optB88-vdW//rev-vdW-DF2 run on fragmentation of adsorbed CH2CHCH into C2H2 and CH2 adspecies on Si-terminated NiSi2(111) (remark: the same calculation in rev-vdW-DF2 missed its lab check) finished: energy barrier for the surface reaction from the adsorbed initial state = 1.96 eV
r2SCAN ΔSCF on r2SCAN+rVV10 geometries run on non-crystalline HfO2 carrying 6.7 OH per nm² of surface, N atom (bonded to 2 C and Hf, and to Hf of the surface) of intact adsorbed HfCp(NMe2)3, surface coverage 0.84 nm⁻² (remark: its lab check passed, but had no case like this; one small patch, and a learned potential made the glass; at best metastable, as a reacted form is lower; a bond of the surface opens) finished: EB(N 1s) (adsorbate-free surface E_vac = 0, calibrated to one experimental line) = 402.74 eV
r²SCAN run on amorphous InGaZnO4 (a-InGaZnO4), Ga atom (bonded to 6 O; 3.05 Å from the defect) at interstitial H (charge -1; as H on metal; nearest metals In at 1.8 Å, In at 1.8 Å, Ga at 2.7 Å, Ga at 3.1 Å and In at 3.2 Å) (remark: such values missed their lab check; a learned potential made the glass; usually not the lowest form at this charge) finished: C_Q (e²qQ/h) of ⁷¹Ga = -17.8 MHz, EFG asymmetry parameter η = 0.86
PBEsol (partly with r2SCAN force constants) + T-matrix and Boltzmann transport run on beta-Si3N4, C on the N site, threefold-axis N site (2c), charge state 0, 1 unpaired spin, defect density 1 × 10^20 cm^-3 (remark: the same calculation in r2SCAN missed its lab check; leaves out scattering by the defect's spin or reorientation; this method makes the pure crystal's conductivity far too high) finished: mode-averaged phonon-defect scattering rate at ν = 2 THz = 0.12 ns⁻¹, mode-averaged phonon-defect scattering rate at ν = 3 THz = 0.97 ns⁻¹, mode-averaged phonon-defect scattering rate at ν = 4 THz = 1.6 ns⁻¹, mode-averaged phonon-defect scattering rate at ν = 6 THz = 19 ns⁻¹, mode-averaged phonon-defect scattering rate at ν = 8 THz = 33 ns⁻¹, mode-averaged phonon-defect scattering rate at ν = 12 THz = 23 ns⁻¹
rev-vdW-DF2 run on solid Sc(C7H9O2)3 (C7H9O2 has SMILES CC(=O)C1=C([O-])CCC1), molecular crystal, space group P21/c, Z = 4 in the primitive cell, hypothetical structure based on the Al analogue (remark: this method missed its lab check on differences between like compounds; this functional's sublimation energies depend on the pseudopotentials) finished: static sublimation energy without vibrational contributions = 188.9 kJ mol⁻¹, latent heat of sublimation at 298 K, estimated by subtracting 2RT from the static energy = 183.9 kJ mol⁻¹, negative of the intermolecular contribution to the lattice energy (−U_inter) = 193.5 kJ mol⁻¹, intramolecular energy change on going from the crystal conformation to the relaxed gas-phase conformation = -4.6 kJ mol⁻¹
LAK on r2SCAN geometries run on amorphous GaZnO_x (Ga/Zn = 2/1), Ga atom (neighbours O at 1.90, 1.90, 1.90 and 1.99 Å; nearest metal Zn at 2.85 Å; 1.7 Å from the defect) with the most spin in its sphere at an O vacancy (charge +1; the missing O was bonded to 2 Ga and 1 Zn; nearest metals Zn at 1.6 Å, Ga at 1.7 Å, Ga at 3.1 Å, Ga at 3.3 Å and Ga at 3.3 Å) (remark: a learned potential made the glass; this form is never the stable one in HSE06) finished: spin-up minus spin-down s-electron count in the atomic PAW sphere = 0.067 electrons, p contribution to the atom's net spin in its projector augmented-wave (PAW) sphere = 0.069 electrons, local d spin magnetization in the PAW sphere = 0.015 electrons
LAK on r2SCAN geometries run on In2O3 (Ia-3) with Sb on 6.25% of the In sites (1.9×10²¹ cm⁻³), periodic array of neutral dopants, site beside 6 O, at the undoped r2SCAN lattice, no spin-orbit coupling (remark: not checked against measurements) finished: calculated average energy of the dopant-induced band in the gap above Ev = 2.21 eV, calculated lower edge of the impurity band (IB) in the bandgap relative to EV = 1.34 eV, calculated in-gap impurity band top (VBM = 0) = 2.43 eV, fractional occupancy f of the in-gap impurity band = 100 %, proportion of the impurity-induced gap states residing on antimony = 30 %, contribution from the neighbours of Sb to the impurity band in the band gap = 45 %
transition-state theory on r2SCAN+rVV10 run on α-cristobalite SiO2(101) surface with 4.9 single silanol groups/nm², reaction O-H* + Si2H6 → O-SiH2(SiH3)* + H2 (first ligand exchange), calculated in a cell of 1.63 square nanometers (remark: this method missed its lab check on barriers) finished: log10 of the reaction rate per free site (s⁻¹) from the gas phase at 1 Torr and 100 °C = -15.7, log10 of the reaction rate per free site (s⁻¹) from the gas phase at 1 Torr and 200 °C = -12.1, log10 of the reaction rate per free site (s⁻¹) from the gas phase at 1 Torr and 300 °C = -9.8, log10 of the reaction rate per free site (s⁻¹) from the gas phase at 1 Torr and 400 °C = -8.1, base-10 logarithm of the forward reaction rate constant (s⁻¹) from the adsorbed complex at 100 °C = -9.6, base-10 logarithm of the forward reaction rate constant (s⁻¹) from the adsorbed complex at 200 °C = -5.2
r2SCAN+rVV10 run on initially clean InP(110) with 8.2 adsorbed HCl molecules per nm², simulation cell with a 1.47 nm² cross-section parallel to the surface (remark: a rebuilt layer, which a real surface needn't reach; from a provisional projection) finished: mean ICOHP of the intact P–In back bonds before modification, for surface P bonded to 1 H of the added atoms = -4.66 eV, bond-averaged ICOHP for intact back bonds from surface P with 1 added H to neighboring In, after modification = -4.39 eV
RPBE on r2SCAN geometries run on Al3Sc (space group Pm-3m, No. 221), Ga on the Al site, chemical potentials bounded by the elemental phases or spontaneous vacancy formation, competing compounds not considered (remark: not checked against measurements) finished: E_sol(Ga), Al-rich, μ_Ga = E_bulk(Ga) = -0.03 eV, E_sol(Ga), Sc-rich, μ_Ga = E_bulk(Ga) = -0.61 eV
r2SCAN+rVV10 run on a CuInP2S6-type monolayer of CuInP2S6, at +4% biaxial strain, uniform polarization reversal at fixed lattice, starting with the dipole pointing up, s is the path length over all atoms (remark: not checked against measurements) finished: electrostatic potential jump across the slab at s = 0.36 Å, top minus bottom vacuum = 0.46 V, electrostatic potential jump across the slab at s = 0.79 Å, top minus bottom vacuum = 0.33 V, electrostatic potential jump across the slab at s = 1.22 Å, top minus bottom vacuum = 0.18 V, electrostatic potential jump across the slab at s = 1.55 Å, top minus bottom vacuum = 0.13 V, electrostatic potential jump across the slab at s = 2.04 Å, top minus bottom vacuum = 0.04 V, electrostatic potential jump across the slab at s = 2.34 Å, top minus bottom vacuum = 0.00 V
PBE0-D3(BJ) run on gas-phase reaction GaMe2(OtBu) → GaMe(OtBu) + Me finished: length of the Ga-C bond to the dissociating ligand before dissociation = 1.956 Å, sum of Wiberg-Mayer bond orders to the leaving ligand = 0.86, compliance-based force constant of the bond that breaks = 231 N/m, QTAIM charge of the leaving ligand in the reactant = -0.41 e, electronic dissociation energy to unrelaxed fragments = 350 kJ mol⁻¹
RPBE//rev-vdW-DF2 run on SiCl3CH3(ads) → SiCl2CH3(ads) + Cl(ads) on Si-terminated tetragonal MoSi2(112) (remark: not checked against measurements) finished: energy change of the surface reaction, each species adsorbed on its own = -1.17 eV
r2SCAN+rVV10 run on ZrO2 (polar orthorhombic, Pca2_1) co-doped with Al on 3.12% and Gd on 3.12% of cation sites, with charge-compensating vacancies on 1.56% of the O sublattice, fully relaxed, single Zr30AlGdO63 SQS finished: ρ = 5.969 g cm⁻³, effective polar phonon frequency ω_eff = 297 1/cm
ωB97M-V//ωB97X-D3(BJ) run on gas-phase ZrHF3 fragmenting into ZrHF2 and atomic fluorine (remark: not checked against measurements) finished: BDE at 0 K = 6.83 eV
CCSD(T)//PBE0-D3(BJ) run on the gas-phase reaction SiMeF3 → SiMeF2 + F finished: bond dissociation enthalpy at 298 K = 689.4 kJ mol⁻¹